First-principles data

* InAl₂Sb₃ in Cc, monoclinic: r2SCAN + SOC (remark: The undoped crystal's own electrons and holes change the coefficient by 10 μV/K or more up to 10¹⁸ per cm³ at 900 K, and the second set's often at heavier doping and lower temperature too. Those values hang on the gap, and on giving electrons and holes the same relaxation time. r2SCAN usually makes a gap too narrow. HSE06 gives these bands a gap of 1.39 eV) σ/τ at zero doping and T = 600 K 0.00013 ×10¹⁸ per Ω m s, σ/τ at zero doping and T = 900 K 0.011 ×10¹⁸ per Ω m s
* K₂NaGaP₂ in Ibam, orthorhombic, conduction electrons: HSE06 + SOC Seebeck coefficient S at T = 900 K and doping concentration 1e+18 cm⁻³ -717 uV/K, Seebeck coefficient S at T = 900 K and doping concentration 1e+19 cm⁻³ -519 uV/K, Seebeck coefficient S at T = 900 K and doping concentration 1e+20 cm⁻³ -325 uV/K, Seebeck coefficient S at T = 900 K and doping concentration 1e+21 cm⁻³ -151 uV/K
* AsOF in P2₁, monoclinic: r2SCAN and r2SCAN+rVV10 highest polar LO phonon frequency 846 cm⁻¹
* rocksalt zirconium nitride in Fm3̄m, cubic: r²SCAN pressure coefficient of the highest-frequency mode 3.7 cm-1/GPa, γ_i of the highest-frequency mode 1.98, γ_min for phonon modes with ω ≥ 50 cm-1 1.98, incompressibility 263 GPa; vs experiment: bulk modulus = 249 GPa (cubic rocksalt)
* Ti₃GeO₈ in C222, orthorhombic: r²SCAN elastic constant C11 321 GPa, elastic constant C12 150 GPa, elastic constant C13 185 GPa, elastic constant C22 233 GPa, elastic constant C23 150 GPa, elastic constant C33 322 GPa
* beta-CsBiS₂: r2SCAN+rVV10 (remark: without LO-TO splitting) maximum zone-center phonon frequency (no LO-TO splitting) 321 cm⁻¹
* HoNbO4 in C2/c: r²SCAN phonon cutoff frequency 845 cm⁻¹, highest LO phonon frequency at Γ 845 cm⁻¹, DOS-weighted average phonon frequency ω_av 365 cm⁻¹, Debye temperature from the mean phonon frequency 699 K, maximum phonon gap 34 cm⁻¹, ZPVE 67.8 meV/atom
* Y₃RuO₇ in Amm2, orthorhombic: r²SCAN mean onsite force constant of the yttrium atoms 205 N/m, mean onsite force constant of the ruthenium atoms 571 N/m, mean onsite force constant of the oxygen atoms 189 N/m